Crystal & Symmetry & Case & Functional & Volume [Å3/atom] \\
\hline
Mg5InAl9Te20 (magnesium indium aluminum telluride) & I-4 & - & r²SCAN+rVV10 & 32.4 \\
intermetallic ScPd11Ag24 & Cm & non-spin-polarized & r²SCAN & 16.5 \\
SrCaFeAlO5 & P212121 & - & r²SCAN & 12.6 \\
Cs2Yb6Au2SnSb3 & P4mm & - & r²SCAN+rVV10 & 31.6 \\
Pt3Ag2P & P4332 & - & PBEsol & 15.5 \\
NaPrO2 (sodium praseodymium oxide) & I4_1/amd & - & r²SCAN+rVV10 & 15.7 \\
Na2ZnZrSe4 (sodium zinc zirconium selenide) & Cm & - & r²SCAN+rVV10 & 23.3 \\
intermetallic ZrVBi & I4/mmm & - & r²SCAN+rVV10 & 21.6 \\